Calculated properties

r2SCAN predicts that a hydroxyl's H at interstitial H (charge -1; with two electrons trapped on metals) in amorphous gallium zinc oxide with an atomic Ga:Zn ratio of 1:5 (remark: such values missed their lab check, which had only other elements; a learned potential made the glass; some sites may ionize in a larger cell; most sites include a lasting rearrangement of the glass; most sites are probably less stable than at charge +1) has an average absolute value of C_Q(²H) across 30 sites of 0.243 MHz, an unsigned quadrupolar coupling C_Q of the ²H nucleus, lowest value among 30 sites of 0.156 MHz, a largest absolute ²H quadrupole coupling constant C_Q among 30 sites of 0.308 MHz, a ²H C_Q magnitude std. dev. (1σ, 30 sites) of 0.042 MHz, a site-averaged ²H NMR quadrupolar coupling magnitude C_Q (5 sites whose oxygen is bonded to 1 gallium and 1 zinc neighbours) of 0.241 MHz and a site-averaged ²H NMR quadrupolar coupling magnitude C_Q (3 sites whose oxygen is bonded to 1 gallium and 2 zinc neighbours) of 0.230 MHz. ωB97M-V/SMD//B3LYP-D4 predicts that Si–N bond cleavage in SiF3-N(CH3)SiH3 (a cluster model of SiCN) by OH⁻ in aqueous solution (3 added explicit waters, c(etchant) = 1 mol/L, along the associative path) (remark: this method missed its lab check; ωB97M-V's Si-N barriers are far below those from measured etch rates) has a gas-phase ΔE_el part of the activation Gibbs energy at 25 °C of 80.8 kJ/mol, an implicit-solvent correction to the activation free energy at 25 °C of -15.6 kJ/mol, a ΔZPE term of the free-energy barrier ΔG‡ at 25 °C of -15.4 kJ/mol, a thermal enthalpy contribution to ΔG‡ at 25 °C of -1.0 kJ/mol and an entropic component of the activation free energy (−TΔS, 25 °C) of 0.3 kJ/mol. RPBE//r2SCAN+rVV10 predicts that the etch step (*Si)2(*SiH)Si• + Cl2(g) → (*Si)2(*SiH)SiCl + Cl(g) (the dangling bond taking Cl from Cl2) on H/Si(100)-(2×1) with H-Si-Si-H dimers (computational cell spanning 1.18 nm² in the surface plane) (remark: not checked against measurements; other bonds change too; without the halogen atom's spin-orbit coupling) has a ΔE (separated reactants → separated products) of -1.32 eV and a ΔE (separated reactants → adsorbed products) of -2.66 eV. r2SCAN+rVV10 predicts that O_1 on Zn(0001) (remark: this method missed its lab check on barriers) has an activation energy for adatom hopping along the easiest direction of 0.727 eV. PBE0-D3(BJ)/SMD//B3LYP-D4 predicts that the reaction in which H2O2 in water oxidizes the indium–antimony bond of the InSb model cluster InCl2(H2O)-SbH2 (3 further explicit waters, etchant at 1 mol/L, a second alternative to the lowest path found, multistep oxidation) (remark: this method missed its lab check; rough, as a constrained structure stands in for a saddle; a closed shell was kept, though an open one is lower; the metal has fewer neighbors than in many solids, so may react far more easily than its film; the metal may hold too few waters; ωB97M-V's barriers on metals are below measured ones) has a ΔG‡ at 25 °C (maximum rise in G from the reactants or any prior minimum) of 109.8 kJ/mol. PBEsol predicts that Co diffusion along the Σ13 (320)[001] symmetric tilt grain boundary in fcc Cu (remark: the same calculation in r2SCAN missed its lab check) has a segregation energy from the Cu lattice interior, most stable bulk site as reference (negative = stable segregation) of 0.08 eV. HSE06 on r2SCAN geometries gives an In atom (bonded to 5 O and 1 H; to 5 O without the defect; 1.80 Å from the defect) at interstitial H (charge -1; as H on metal; nearest metals In at 1.8 Å, In at 1.8 Å, Ga at 3.0 Å, Ga at 3.1 Å and In at 3.3 Å) in amorphous indium gallium oxide with an atomic In:Ga ratio of 2:1 (remark: such values missed their lab check, which had only other elements; a learned potential made the glass; usually not the lowest form at this charge) a ¹¹⁵In NMR quadrupolar coupling parameter C_Q of 229 MHz. PBEsol on r2SCAN+rVV10 geometries gives a free-standing (001) film of 6 cation layers cut from monoclinic (P21/c) HfO2 (2×1 cell, bare, doped with 1 Ta for Hf and 1 N for O per 53 Å² cell, dopants in the outermost cation layer) (remark: the same calculation in r2SCAN+rVV10 missed its lab check) a segregation energy from the film center, negative if favorable of -0.626 eV per Ta.